{"compound": "a-InGaZnO4 model prepared by cooling at 270 K/ps", "system": "In atom (bonded to 6 O at 2.07 to 2.45 Å), pristine structure from quench run 1", "method": "r²SCAN", "remark": "such values missed their lab check, which had only other elements; a learned potential made the glass; the sign means little, as η is near 1", "quadrupole coupling constant C_Q of ¹¹⁵In [MHz]": -188, "quadrupole asymmetry parameter η": 0.94}
{"compound": "NH3 on dried a-SiO2, free OH density 1.4 × 10¹⁴ cm⁻², with strained, exposed Si", "system": "molecular adsorption, coverage 0.69 nm⁻²", "method": "r²SCAN+rVV10", "remark": "this method missed its lab check; one small patch, and a learned potential made the glass; the surface is metastable, as it has a lower form", "E_ads (negative for stable adsorption) [eV]": -1.58}
{"compound": "reaction Al(N(CH3)2)2(CH3O)* → Al(N(CH3)2)(CH3O)* + N(CH3)2* on Al-terminated Al3Ta(110)", "method": "optB88-vdW//rev-vdW-DF2", "remark": "this method puts whole depositions too far uphill", "ΔE_rxn (species adsorbed separately) [eV]": 0.58}
{"compound": "fully oxygen-covered TiN(111), with the O adatoms extending the N sublattice and a third of them carrying H", "system": "O atom (bonded to Ru, and to Ti of the surface; one of 2 alike) of intact adsorbed RuO4, coverage 1.08 × 10¹⁴ cm⁻²", "method": "r²SCAN ΔSCF on r²SCAN+rVV10 geometries", "remark": "not checked against measurements; an idealized termination; partly dissociated, with a bond stretched by over 18%; a bond of the surface opens", "O 1s CLS vs. Ru-bonded O in gas-phase RuO4 (WF of the adsorbate-free surface added) [eV]": -5.85, "initial-state contribution to the O 1s core-level shift relative to O bonded to Ru in gas-phase RuO4, with the work function of the adsorbate-free surface added [eV]": -3.19, "screening term in ΔEB(O 1s) relative to Ru-bound O in RuO4(g), with the adsorbate-free work function φ added to the Fermi-referenced EB [eV]": -2.66}
{"compound": "gas-phase fragmentation of the MoHF⁻ anion to H⁻ and neutral MoF", "method": "ωB97M-V//ωB97X-D3(BJ)", "remark": "not checked against measurements", "D(0 K) [eV]": 3.05}
{"compound": "amorphous In-Ga-Zn oxide (In:Ga:Zn = 3:1:1)", "system": "O atom (bonded to 3 In and 1 Zn; 3.06 Å from the defect) at an O vacancy holding one H (charge -1; as H on metal; the missing O was bonded to 3 In and 1 Ga; nearest metals Ga at 1.7 Å, In at 2.4 Å, In at 2.6 Å, In at 2.9 Å and In at 3.4 Å)", "method": "r²SCAN", "remark": "such values missed their lab check; a learned potential made the glass; it may ionize in a larger cell; metals trap two of the electrons, and in HSE06 such forms are almost never as stable as charge +1; includes a lasting rearrangement of the glass", "¹⁷O quadrupolar coupling constant C_Q [MHz]": -2.37, "quadrupole asymmetry parameter η": 0.61}
{"compound": "surface-hydroxylated m-HfO2(-111) (2.3 OH_t and 2.3 OH_br per nm²)", "system": "surface Hf atom (bonded to 6 O, and to O of the adsorbate; 1.6 Å below the adsorbate-free surface's top heavy atom; one of 3 alike) beside intact adsorbed W(CO)6, coverage 0.76 × 10¹⁴ cm⁻²", "method": "HSE06 ΔSCF on r²SCAN+rVV10 geometries", "remark": "its lab check passed, but had no case like this; its calibration, in a metal, may not carry over; a bond of the surface opens; less sure for a transition metal in a compound", "Hf 4f7/2 XPS peak position on a binding-energy scale zeroed at the adsorbate-free surface's vacuum level and calibrated with one measured line [eV]": 21.42}
{"compound": "amorphous In-Ga-O with In:Ga = 1:1", "system": "O atom (neighbours Ga at 1.87 Å (which has 5 O), Ga at 1.89 Å (5 O), In at 2.07 Å (5 O); 3.64 Å from the defect) at an O vacancy (charge +2; the missing O was bonded to 3 In; nearest metals In at 1.9 Å, In at 2.3 Å, In at 2.4 Å, In at 3.1 Å and Ga at 3.2 Å)", "method": "HSE06 ΔSCF on r²SCAN geometries", "remark": "not checked against measurements; a learned potential made the glass; without the cell's charged background, about 0.2 eV higher per unit of positive charge", "ΔBE(O 1s) relative to the O mean in the defect-free film [eV]": -0.42}
{"compound": "hexagonal close-packed Ru", "method": "HSE06", "remark": "not checked against measurements", "product of bulk resistivity and electron mean free path for current along a, with constant mean free path [×10⁻¹⁶ Ω m²]": 5.23, "ρ₀λ product along c (constant mean free path approximation) [×10⁻¹⁶ Ω m²]": 3.80, "directionally averaged resistivity–mean free path product, constant-λ approximation [×10⁻¹⁶ Ω m²]": 4.65}
{"compound": "amorphous Ga2O3", "system": "Ga atom (bonded to 4 O at 1.83 to 1.93 Å), defect-free, quenched sample 1", "method": "r²SCAN with semicore states", "remark": "such values missed their lab check; a learned potential made the glass", "⁷¹Ga quadrupole coupling constant (C_Q) [MHz]": -12.6}
{"compound": "atomic fluorine overlayer on ZrSi2(021) (Si termination, c < a < b)", "system": "slab area 0.92 × 10⁻¹⁴ cm² per cell", "method": "rev-vdW-DF2", "surface work function at 1.1 adsorbates/nm² [eV]": 4.92, "average QTAIM (Bader) charge per adsorbate at 1.1 nm⁻² [e]": -0.86}
{"compound": "the aqueous equilibrium [Al(H2O)6]³⁺ + H2P2O7²⁻ ⇌ [Al(H2P2O7)(H2O)5]⁺ + H2O", "system": "ligand, in any protonation state: pyrophosphate", "method": "LC-ωPBE-D3(BJ)/SMD//B3LYP-D4 with no outer waters", "remark": "the same calculation in ωB97M-V/SMD missed its lab check; the method's mean absolute error on like measurements is 8.8 log units", "binding constant expressed as log10 K at 25 °C": 18.5}
{"compound": "beta-Si3N4", "system": "hydrogen interstitial, M_tot = 0 μ_B at q = +1, M_tot = 1 μ_B at q = 0, metastable state at q = 0", "method": "HISS", "remark": "one charge is never the lowest (negative U); such barriers missed their lab check, and real ones can be far lower", "classical barrier for hole capture at charge state 0 (configuration-coordinate diagram) [eV]": 1.98}
{"compound": "GaN (wurtzite), In content 16.7% of cation sites", "system": "0 GPa, one Ga40In8N48 quasirandom supercell, lowest of the unconstrained ferroelectric switching paths found, 48 formula units", "method": "PBEsol", "remark": "not checked against measurements", "polarization switching barrier [meV per formula unit]": 112.1}
{"compound": "non-crystalline In–Ga–Zn oxide with [In]:[Ga]:[Zn] = 1:1:4", "system": "O atom (bonded to 1 In and 2 Zn at 1.84 to 2.05 Å), pristine structure from quench run 3", "method": "r²SCAN", "remark": "such values missed their lab check; a learned potential made the glass; the sign means little, as η is near 1", "¹⁷O quadrupolar coupling constant C_Q [MHz]": 3.56, "quadrupole asymmetry parameter η": 0.97}
{"compound": "hydroxylated α-Al2O3 substrate, (0001) face, bridging OH site density 15.3 nm⁻²", "system": "reaction O-H* + SiMe3(OEt) → O-SiMe3* + EtOH (first ligand exchange), slab model with a 1.37 nm² lateral cell", "method": "RPBE//r²SCAN+rVV10", "remark": "r2SCAN+rVV10 missed its lab check on barriers", "transition-state energy relative to the adsorbed state [eV]": 2.03, "ETS relative to separated reactants [eV]": 2.33, "Ea,rev (from an intermediate) [eV]": 0.03, "max(Ej − Ei) over all states i and later states j of the reaction path, including the desorbed state [eV]": 2.33}
{"compound": "amorphous In-Ga-Zn oxide (In:Ga:Zn = 10:1:1)", "system": "O atom (neighbours In at 2.08 Å (which has 5 O), In at 2.20 Å (5 O), In at 2.27 Å (6 O)), defect-free, quenched sample 1, 1 eV broadening, energy scale calibrated to ZnO's measured peak", "method": "r²SCAN with half a core hole", "remark": "not checked against measurements; a learned potential made the glass", "O K-edge σ_abs at peak 1 of 4 [Mb]": 1.24, "X-ray absorption cross-section σ at the 2nd of 4 O K-edge peaks [Mb]": 0.83, "O K-edge absorption cross section at the 3rd of 4 peaks [Mb]": 0.49, "σ_abs at the 4th of 4 O K-edge maxima [Mb]": 0.42}
{"compound": "diamond-cubic Ge", "space_group": "Fd-3m", "system": "interstitial H, at the measured lattice, charge -1, C3v symmetry, local vibrational mode: the 2nd highest of 2, a bend or wag of H across its bond to Ge, 2-fold degenerate", "method": "PBEsol", "remark": "the cell may be too small", "ω_harm (64-site cell, 1 k-point) [1/cm]": 697}
{"compound": "gaseous Ga(SiH3)", "system": "name: (silyl)gallium", "method": "ωB97X-D3(BJ)", "E_ZPE [eV]": 0.629, "lowest harmonic vibrational frequency [1/cm]": 272, "ω_max (harmonic) [1/cm]": 2181}
{"compound": "P adatom on free-standing monolayer 2H-MoTe2", "method": "HSE06", "favoured charge state q for EF in the middle of the gap [e]": 0.00, "upper end of the range of stable charges [e]": 1, "lower end of the range of stable charges [e]": -1}
{"compound": "InFI⁻(g) → InF⁻(g) + I(g)", "method": "ωB97M-V//ωB97X-D3(BJ)", "remark": "not checked against measurements", "D(0 K) [eV]": 3.71}
{"compound": "bare Si(100), with buckled dimers (p(2×2))", "system": "C atom (in C9H24HfN3; bonded to 3 H and N; one of 3 alike) of the adsorbed product of the step Hf(NEtMe)4 → Hf(NEtMe)3* + NEtMe*, coverage 0.85 per nm²", "method": "r²SCAN ΔSCF on r²SCAN+rVV10 geometries", "remark": "its lab check passed, but had no case like this; the product may have lower forms", "C 1s XPS peak position on a binding-energy scale zeroed at the adsorbate-free surface's vacuum level and calibrated with one measured line [eV]": 290.98}
{"compound": "clean (2×1)-reconstructed Si0.5Ge0.5(001) under −2.0% epitaxial strain, matched to Si", "system": "reaction BH3(g) → BH2* + H* (dissociative adsorption; BH2 goes to the Si atom and H to the Ge atom) at the two atoms of one dimer (bare Si and bare Ge), slab model with a 2.36 nm² lateral cell", "method": "r²SCAN+rVV10", "remark": "one random arrangement of the alloy", "transition-state interatomic distance of the B–Si bond made in the reaction [Å]": 1.97, "transition-state interatomic distance of the H–Ge bond made in the reaction [Å]": 1.58, "transition-state interatomic distance of the B–H bond broken in the reaction [Å]": 1.87, "νi(TS), lower bound [1/cm]": 363}
{"compound": "bare tungsten(110)", "system": "reaction Hf(NMe2)4 → C8H23HfN4* + H* (by C-H scission; Hf(NMe2)4 = tetrakis(dimethylamido)hafnium) at a full inhibitor layer of 1,3-dimethylimidazol-2-ylidene (bound by IMe → C5H7N2* + ½ H2; 3.4 per nm²), less one molecule per cell,, 1.48 nm² of surface per supercell", "method": "optB88-vdW//r²SCAN+rVV10", "remark": "not checked against measurements", "ETS relative to the separated reactants [eV]": -0.38, "ΔE‡ (from the adsorbed state) [eV]": 0.79, "increase in TS energy caused by the inhibitor, relative to the uninhibited surface, each at its best site [eV]": 2.54, "reaction energy from the separated reactants to the adsorbed products [eV]": -1.21}